Calculated properties

Formula & Symmetry & Functional & Remark & Result \\
\hline
perovskite-type Rh$_3$TbB & - & r2SCAN & - & field gradient Vzz (Tb) 0.00 ×10²¹ V/m²; field gradient Vzz (Rh) -3.95 ×10²¹ V/m²; field gradient's asymmetry (Rh) 0.00; field gradient Vzz (B) 0.00 ×10²¹ V/m² \\
La$_2$HfIr$_4$Si$_3$ & P-4m2 & r2SCAN & - & bulk modulus 167 GPa \\
Sc$_2$PdGa & Pmma & r2SCAN & - & states at the Fermi level 0.51 per eV per atom \\
Fe$_2$Ni$_5$ & C2/c & r2SCAN & - & shear modulus 78.9 GPa; Young's modulus 209 GPa; Poisson ratio 0.33; density 8.79 g/cm³; hydrostatic bulk modulus 199 GPa; universal anisotropy index 0.33 \\
Ca$_2$PdGa$_3$Al$_4$ & P-4m2 & r2SCAN & metallic, and in good metals electrons carry most of the heat & bulk over shear modulus 1.99; longitudinal sound speed 5.29 km/s; transverse sound speed 2.90 km/s; mean sound speed 3.24 km/s; Debye temperature 358 K; minimum lattice thermal conductivity 0.85 W/(m K) \\
Na$_2$CeScCl$_8$ & P2/m & r2SCAN+U & - & mean Bader charge (Na) 0.89 e; mean Bader charge (Ce) 2.12 e; mean Bader charge (Sc) 2.04 e; mean Bader charge (Cl) -0.74 e \\
ordered Ca$_4$As$_{2.5}$P$_{0.5}$ & I-4 & r2SCAN+rVV10 & - & permittivity at 633 nm (ε1) 5.0; permittivity at 633 nm (ε2) 0.34 \\
ZnAu$_2$Br$_4$ & I-42m & r2SCAN+rVV10 shifted to the HSE06 gap & - & refractive index at long wavelengths 2.16; electronic permittivity 4.66; refractive index at 589 nm 2.34; birefringence at long wavelengths 0.029; birefringence at 589 nm 0.009; onset of direct absorption at 1 per μm 1.92 eV \\
Ag$_3$PdF$_8$ & R-3m & r2SCAN & - & shear modulus 16.6 GPa; Young's modulus 46.1 GPa; Poisson ratio 0.39; density 5.88 g/cm³; hydrostatic bulk modulus 69.2 GPa; universal anisotropy index 1.7 \\
MnIn$_2$AlS$_6$ & C2/c & r2SCAN & - & quadrupole coupling size (In) 118 MHz; highest NQR line (In) 18.6 MHz; field gradient Vzz (Al) 0.71 ×10²¹ V/m²; field gradient's asymmetry (Al) 0.16; quadrupole coupling size (Al) 2.51 MHz; highest NQR line (Al) 0.748 MHz \\
Ca$_2$La$_3$Sn$_4$ & P2$_1$/c & r2SCAN & - & plasma frequency 1.11 eV; rms Fermi velocity 1.75 ×10⁵ m/s; resistivity times mean free path 77.0 ×10⁻¹⁶ Ω m²; lowest plasma frequency 0.84 eV; highest plasma frequency 1.26 eV; resistivity times mean free path along best axis 62.9 ×10⁻¹⁶ Ω m² \\
Nb$_4$Co$_4$Si$_7$ & I4/mmm & r2SCAN & - & mean Bader basin volume (Nb) 13.8 Å³; mean Bader basin volume (Co) 11.7 Å³; mean Bader basin volume (Si) 13.0 Å³ \\